DFT results

compound & case & functional & remark & result \\
\hline
the reaction Al(CH3)2Cl* → Al(CH3)2* + Cl* on Al-terminated Al3Ti(110) & - & RPBE//rev-vdW-DF2 & this method puts whole depositions too far uphill; an adsorbate has partly split & reaction energy (each species adsorbed separately) -0.16 eV \\
cyclo[C(CHCH$_3$)CCHCHCH]* → cyclo[C(CCH$_3$)CCHCHCH]* + H* on the Si-terminated (111) surface of NiSi$_2$ & - & optB88-vdW//rev-vdW-DF2 & not checked against measurements & reaction energy (each species adsorbed separately) 0.44 eV \\
the reaction Hacac* → acac* + H* on Al/Ir-terminated IrAl(110) & Hacac: acetylacetone (enol), acac: acetylacetonate & optB88-vdW//rev-vdW-DF2 & not checked against measurements & reaction energy (each species adsorbed separately) -0.51 eV \\
Ir(111) with a terrace F coverage of 1.0 nm⁻² & etch step *IrF2 + *F → IrF3(g) (the Ir is an adatom, and takes F from the terrace), in-plane supercell area: 1.02 nm2 & RPBE//r2SCAN+rVV10 & not checked against measurements & reaction energy (to the adsorbed products, before desorption) -0.08 eV \\
amorphous Ta$_2$O$_5$ with 4.7 OH per 100 Å² of surface & reaction [C2H3O2]* + MoCl5 → Cl* + [C2H3O2]MoCl4* at a full inhibitor layer of acetic acid (bound by AcOH + OH* → C2H3O2* + H2O; 3.9 per nm²), 1.27 nm² periodic slab model & r2SCAN+rVV10 & not checked against measurements; in the adsorbed product the ligand only bridges to the surface; one patch of a glass that a learned potential made; other bonds change too; the slab has a lower form & reaction energy (from the separated reactants to the adsorbed products) -1.57 eV \\
dissociation of adsorbed MoOCl into adsorbed MoO and Cl on Mo(111) & - & rev-vdW-DF2 & this method puts whole depositions too far uphill & reaction energy (each species adsorbed separately) 0.07 eV \\
the reaction Al(dmap)I* → AlI* + dmap* on Al/Ni-terminated NiAl(110) & dmap: 1-dimethylamino-2-propoxide & RPBE//rev-vdW-DF2 & this method puts whole depositions too far uphill & reaction energy (each species adsorbed separately) 1.05 eV \\
hydrogenated amorphous carbon (a-C:H) with 36% H (modelled as C96H54) & reaction C=C + H2O → C(OH)-CH of one molecule with one C=C bond, lowest found in a search over such bonds & r2SCAN on r2SCAN+rVV10 geometries & the same calculation in r2SCAN+rVV10 missed its lab check on reaction energies; the glass is a bond-switching model & reaction energy (from the free gas and the empty glass, negative if favourable) -0.70 eV \\
reaction Zn(C2H5)(acac)* → Zn(acac)* + C2H5* on Rh(111) & acac: acetylacetonate & optB88-vdW//rev-vdW-DF2 & this method puts whole depositions too far uphill & reaction energy (each species adsorbed separately) -0.17 eV \\
dissociation of adsorbed CH$_2$CHCH$_2$O into adsorbed CH$_2$CHCH$_2$ and O on Cu(111) & - & r2SCAN+rVV10//rev-vdW-DF2 & not checked against measurements & reaction energy (each species adsorbed separately) 0.09 eV \\
W(CH$_3$)$_6$(ads) → W(CH$_3$)$_5$(ads) + CH$_3$(ads) on W(110) & - & rev-vdW-DF2 & this method puts whole depositions too far uphill & reaction energy (each species adsorbed separately) -4.26 eV \\
the reaction SiH2N(C(CH3)(NCH3))(CH3)* → Me-amd* + SiH2* on Ru(0001) & Me-amd: N,N'-dimethylacetamidinate & RPBE//rev-vdW-DF2 & not checked against measurements & reaction energy (each species adsorbed separately) -0.38 eV \\
Si(100)-(2×1):F with one F on each dimer atom & etch step (*Ge)(*Si)SiF2 → the surface without it + SiF2(g) (SiF2 leaving; once the site has reacted with 1 F2; Ge in place of one of the site's Si neighbours), in-plane supercell area: 1.18 nm2 & RPBE//r2SCAN+rVV10 & not checked against measurements & reaction energy (to the adsorbed products, before desorption) 1.87 eV \\
the reaction Ni(CH2CHCH2)2* → Ni(CH2CHCH2)(CH2CHCH)* + H* on Ni/Si-terminated NiSi(111) & - & optB88-vdW//rev-vdW-DF2 & this method puts whole depositions too far uphill & reaction energy (each species adsorbed separately) -0.68 eV \\
a-SiOCN containing 11 at.% H (Si$_{40}$O$_{40}$N$_{18}$C$_{10}$H$_{14}$ cell) & reaction Si-N + HCl → Si-Cl + H-N of one molecule with one Si-N bond, reaction at one 1.75 Å bond selected for a low product state, where the attacked Si has 2 O and 2 N ligands and the departing N binds 3 Si at 125° and 126° to that bond & rev-vdW-DF2 on r2SCAN+rVV10 geometries & the same calculation in r2SCAN+rVV10 missed its lab check on reaction energies; the glass is a bond-switching model & reaction energy (from the free gas and the empty glass, negative if favourable) -0.91 eV \\
clean TiN(100) & reaction HBpin → C6H12BO2* + H* (by C-H scission, with the H going to the surface's N; HBpin = pinacolborane), 1.16 nm² periodic slab model & RPBE//r2SCAN+rVV10 & not checked against measurements & reaction energy (from the separated reactants to the adsorbed products) 1.53 eV \\
reaction SiCl* + H* → HCl* + Si* on Si-terminated C54-TiSi2(111) & - & rev-vdW-DF2 & not checked against measurements; the surface itself rearranges & reaction energy (each species adsorbed separately) 1.09 eV \\
a-Si$_3$N$_4$ with coverages of 4.3 nm⁻² for F and 4.3 nm⁻² for NH & etch step F2(g) → F (on a further H) + F (on a further N), with the surface's N-H parted, which frees HF (the first reaction of F2 near the Si-N back bond of (*N)SiF3; once the site has reacted with 2 HF), at a site with one Si that starts bonded to F at 1.57, F at 1.58, F at 1.58 and N at 1.67 Å, 1.16 nm² cell & r2SCAN+rVV10 & not checked against measurements; its edge-sharing tetrahedra may be unusually reactive; one patch of a glass that a learned potential made; one site of one small amorphous model; the surface is metastable, as it has a lower form & reaction energy (from the separated reactants to the product) -1.56 eV \\
a-Si$_4$O$_5$N$_2$ & reaction Si-O + NH3 → Si-NH2 + H-O of one molecule with one Si-O bond, one 1.67 Å bond screened for low saddle-point and product energies, nearest neighbours 3 O plus 1 N for the attacked Si and 2 Si for the leaving O, whose bond angle is 91° & r2SCAN+rVV10 & this method missed its lab check on reaction energies; a learned potential made the glass; other bonds change too & reaction energy (from the free gas and the empty glass, negative if favourable) -0.66 eV \\
dissociation of Al(N(CH$_3$)$_2$)F$_2$* into AlF$_2$* and N(CH$_3$)$_2$* on Al-terminated Al$_3$Ta(110) & - & r2SCAN+rVV10//rev-vdW-DF2 & this method puts whole depositions too far uphill & reaction energy (each species adsorbed separately) 0.83 eV \\
SiFN(CH$_3$)$_2$* → SiN(CH$_3$)$_2$* + F* on the Si-terminated (10$\bar{1}$1) surface of hexagonal MoSi$_2$ & - & RPBE//rev-vdW-DF2 & not checked against measurements & reaction energy (each species adsorbed separately) -0.15 eV \\
scission of surface-bound CCCC into surface-bound CCC and a carbon adatom on the Si termination of Mo$_3$Si(110) & - & RPBE//rev-vdW-DF2 & not checked against measurements & reaction energy (each species adsorbed separately) 0.94 eV \\
amorphous SiO$_2$ bearing 4.1 fluorine atoms per square nanometer & reaction aniline → NHPh* + H* (by N-H scission, opening one of the surface's Si-O bonds), 1.45 nm² periodic slab model & optB88-vdW//r2SCAN+rVV10 & not checked against measurements; one patch of a glass that a learned potential made; the slab has a lower form & reaction energy (from the separated reactants to the adsorbed products) -0.43 eV \\
bond scission in Mo(HF)(NH)F* to give Mo(NH)F* and HF* on a β-Mo$_2$N(001) slab terminated by Mo and N atoms & - & rev-vdW-DF2 & this method puts whole depositions too far uphill & reaction energy (each species adsorbed separately) -0.07 eV \\